First-principles data

vdW-DF-cx gives Al substituting for Pt (next to 8 Co and 4 Pt) in Fe3Co2Pt7Ni2 (P4/mmm) (14.3% Al) an electronic DOS in a window of about ±0.4 eV centered on the Fermi energy of 1.103 states/eV per atom, a spin polarization near the Fermi level of -33.15 %, a net spin magnetic moment per cell of 13.47 μB and a max. atomic spin moment m_s of 2.890 μB. HSE gives tantalum substituting for yttrium (next to 4 P) in monoclinic Y₄AsP₂ (P2₁/m, no. 11) (1 out of 16) an electronic DOS in a window of about ±0.4 eV centered on the Fermi energy of 0.467 states/eV per atom. LDA predicts that tetragonal intermetallic Ti₃Mo₂Al (P4/mmm, no. 123) has an electronic DOS in a window of about ±0.4 eV centered on the Fermi energy of 1.049 states/eV per atom. SOGGA predicts that a neutral Ti vacancy in Ti2Cu3Al (P63/mmc) (36-atom cell) has an electronic DOS in a window of about ±0.4 eV centered on the Fermi energy of 0.901 states/eV per atom, a spin polarization near the Fermi level of 15.49 %, a net spin magnetic moment per cell of 12.96 μB and a max. atomic spin moment m_s of 0.866 μB. HSE predicts that Y3PtGa3 (P-1) has an electronic DOS in a window of about ±0.4 eV centered on the Fermi energy of 0.450 states/eV per atom. WC gives trigonal intermetallic Sc₃Cu₄Sn₂ (P31m, no. 157) an electronic DOS in a window of about ±0.4 eV centered on the Fermi energy of 0.588 states/eV per atom. r²SCAN+SOC gives Po (Pm-3m) an electronic DOS in a window of about ±0.4 eV centered on the Fermi energy of 0.592 states/eV per atom. r²SCAN+SOC gives Ge substituting for Al (next to 8 Al and 4 Cu) in CuAl7 (Cm) (1 in 42) an electronic DOS in a window of about ±0.4 eV centered on the Fermi energy of 0.333 states/eV per atom. r²SCAN+rVV10 predicts that monoclinic intermetallic MnAl₅ (P2₁/m, no. 11) has an electronic DOS in a window of about ±0.4 eV centered on the Fermi energy of 0.501 states/eV per atom. r²SCAN+rVV10 predicts that monoclinic intermetallic Ni₂AuAgSn₄ (C2/m, no. 12) has an electronic DOS in a window of about ±0.4 eV centered on the Fermi energy of 0.422 states/eV per atom. rev-vdW-DF2 predicts that Ag substituting for Au (6-fold site) in Au3Sb2 (P21/c) (1 in 18) has an electronic DOS in a window of about ±0.4 eV centered on the Fermi energy of 0.373 states/eV per atom. GGA-PBEsol gives manganese substituting for nickel in orthorhombic intermetallic TaNbNi (Fmmm, no. 69) (1 out of 12) an electronic DOS in a window of about ±0.4 eV centered on the Fermi energy of 0.992 states/eV per atom. mBEEF gives cubic intermetallic MgRhPdGa (F4̄3m, no. 216) an electronic DOS in a window of about ±0.4 eV centered on the Fermi energy of 0.377 states/eV per atom. GGA-PBEsol predicts that BaZn2Al2Ga3 (Cm) has an electronic DOS in a window of about ±0.4 eV centered on the Fermi energy of 0.286 states/eV per atom and a mixing enthalpy with respect to Immm BaZn₂Al₅ and Immm BaZn₂Ga₅ of -4.875 meV atom⁻¹. r²SCAN gives cubic Sc₃ZrO (scandium zirconium oxide) (Pm3̄m, no. 221) an electronic DOS in a window of about ±0.4 eV centered on the Fermi energy of 1.265 states/eV per atom. HSE gives gold substituting for silver (site 2 of 5) in orthorhombic intermetallic SrLaAg₁₀ (Pmmm, no. 47) (1 out of 20) an electronic DOS in a window of about ±0.4 eV centered on the Fermi energy of 0.417 states/eV per atom.